First-principles data

DFT (r2SCAN) gives a Zn atom (bonded to 4 O; 3.47 Å from the defect) at an O vacancy holding two H (charge +2; as one H on metal and a hydroxyl; the missing O was bonded to 2 In, 1 Ga and 1 Zn; nearest metals Ga at 1.7 Å, Zn at 2.0 Å, In at 2.6 Å, In at 2.9 Å and Ga at 3.1 Å) in amorphous InGaZnO4 of low density (5.53 g/cm³) (remark: such values missed their lab check; a learned potential made the glass; the sign means little, as η is near 1) a nuclear quadrupole coupling constant C_Q of ⁶⁷Zn of 21.8 MHz and a ηQ of 0.95.